Simulation summary

r2SCAN predicts that Al1 Ga1 Y1 [Pnma] has an imaginary part of the interband dielectric function at 3 eV of 20 and an imaginary part of the interband dielectric function at 5 eV of 7.5. r2SCAN gives B4 Pt1 Rh4 Sr2 [Fmmm] an imaginary part of the interband dielectric function at 3 eV of 9.4 and an imaginary part of the interband dielectric function at 5 eV of 6.9. r2SCAN gives Co3 Ga16 Zr4 [P4/mmm] an imaginary part of the interband dielectric function at 0.5 eV of 42, an imaginary part of the interband dielectric function at 0.75 eV of 39, an imaginary part of the interband dielectric function at 1 eV of 38, an imaginary part of the interband dielectric function at 1.25 eV of 36, an imaginary part of the interband dielectric function at 1.5 eV of 31 and an imaginary part of the interband dielectric function at 2 eV of 25. r2SCAN predicts that Cu2 Mg8 Pd1 [C2/m] has an imaginary part of the interband dielectric function at 0.5 eV of 119, an imaginary part of the interband dielectric function at 0.75 eV of 51, an imaginary part of the interband dielectric function at 1 eV of 27, an imaginary part of the interband dielectric function at 1.25 eV of 20, an imaginary part of the interband dielectric function at 1.5 eV of 20 and an imaginary part of the interband dielectric function at 2 eV of 16. r2SCAN predicts that Cu5ZnSi [Cmcm] has an imaginary part of the interband dielectric function at 0.5 eV of 43, an imaginary part of the interband dielectric function at 0.75 eV of 30, an imaginary part of the interband dielectric function at 1 eV of 46, an imaginary part of the interband dielectric function at 1.25 eV of 37, an imaginary part of the interband dielectric function at 1.5 eV of 26 and an imaginary part of the interband dielectric function at 2 eV of 22. r2SCAN predicts that Au [R-3m] has an imaginary part of the interband dielectric function at 3 eV of 7.8 and an imaginary part of the interband dielectric function at 5 eV of 4.4. r2SCAN predicts that Ag1 Ca6 Zn1 [I4/mmm] has an imaginary part of the interband dielectric function at 3 eV of 3.2 and an imaginary part of the interband dielectric function at 5 eV of 3.2. r2SCAN gives CaIr2Ga9 [P6/mmm] an imaginary part of the interband dielectric function at 3 eV of 22 and an imaginary part of the interband dielectric function at 5 eV of 7.7. r2SCAN predicts that Cr2GaC [R-3m] has an imaginary part of the interband dielectric function at 0.5 eV of 34, an imaginary part of the interband dielectric function at 0.75 eV of 38, an imaginary part of the interband dielectric function at 1 eV of 35, an imaginary part of the interband dielectric function at 1.25 eV of 29, an imaginary part of the interband dielectric function at 1.5 eV of 34 and an imaginary part of the interband dielectric function at 2 eV of 24. r2SCAN predicts that Pt2 Si3 [P6_3/mmc] has an imaginary part of the interband dielectric function at 0.5 eV of 16, an imaginary part of the interband dielectric function at 0.75 eV of 27, an imaginary part of the interband dielectric function at 1 eV of 25, an imaginary part of the interband dielectric function at 1.25 eV of 17, an imaginary part of the interband dielectric function at 1.5 eV of 13 and an imaginary part of the interband dielectric function at 2 eV of 12. r2SCAN gives Zr2RuPt5 [Pbam] an imaginary part of the interband dielectric function at 3 eV of 32 and an imaginary part of the interband dielectric function at 5 eV of 11. r2SCAN gives Cu5 Pd6 Te1 [Immm] an imaginary part of the interband dielectric function at 3 eV of 10 and an imaginary part of the interband dielectric function at 5 eV of 6.0. r2SCAN gives Ir1 La1 Rh1 Y1 [F-43m] an imaginary part of the interband dielectric function at 3 eV of 12 and an imaginary part of the interband dielectric function at 5 eV of 8.5. r2SCAN predicts that Au3 Ba1 Ge1 [P4/nmm] has an imaginary part of the interband dielectric function at 3 eV of 10 and an imaginary part of the interband dielectric function at 5 eV of 5.2. r2SCAN predicts that Ni2 Rh1 Ta1 [Amm2] has an imaginary part of the interband dielectric function at 3 eV of 26 and an imaginary part of the interband dielectric function at 5 eV of 11. r2SCAN predicts that SrYPdSe3 [Cmcm] has an imaginary part of the interband dielectric function at 3 eV of 5.5 and an imaginary part of the interband dielectric function at 5 eV of 5.7.